{"compound": "α-cristobalite SiO2(101) with 4.9 single silanols per nm²", "system": "etch step (*NH)2(*O)SiF + HF(g) + H2O(g) → (*NH)(*O)SiF2···*NH2 + H2O(g) (HF adding across the Si-N back bond, with H2O as the proton's relay; NH in place of two of the site's O neighbours), 1.63 nm² cell", "method": "ωB97M-V//r²SCAN+rVV10", "remark": "not checked against measurements", "total binding energy of the two co-adsorbed molecules before reaction (negative if bound) [eV]": -1.14, "reaction energy ΔE = E(separated products) − E(separated reactants) [eV]": -0.31, "best-site net reaction energy including product desorption, relative to the separated reactants [eV]": -0.50, "ΔE_rxn (separated reactants → adsorbed products, before desorption) [eV]": -0.86}
{"compound": "(110) surface of silicon with every outermost atom terminated by a single hydrogen atom", "system": "etch step (*Si)(*SiH)SiF2 + HF(g) + H2O(g) → (*SiH)SiF3 + *SiH + H2O(g) (HF breaking the Si-Si back bond, with H2O as the proton's relay; once the site has reacted with 1 HF), lateral cell size: 1.25 nm²", "method": "r²SCAN+rVV10", "remark": "not checked against measurements", "total binding energy of the two coadsorbed reactants relative to the free molecules and surface (negative if bound) [eV]": -0.90, "reaction energy ΔE_r (free reactants → free products) [eV]": -1.98, "ΔE (separated reactants → adsorbed products) [eV]": -2.03, "desorption energy of the gas-phase product [eV]": 0.04}